Calculated properties

HISS gives a normal near-interfacial Si-Si bond (S added) in SiO₂-on-Si(001) model 2 (1.9 Å into the Si from interface 1) (remark: one site in one model; one charge is only metastable; the passivant doesn't stay bonded at the defect; the defect moves or rebonds away from this site; the same calculation in HSE06 missed its lab check) an energy of the +2/0 charge transition level above the valence-band maximum of silicon of -0.24 eV and an energy of the +1/0 charge transition level above the valence-band maximum of silicon of -0.49 eV.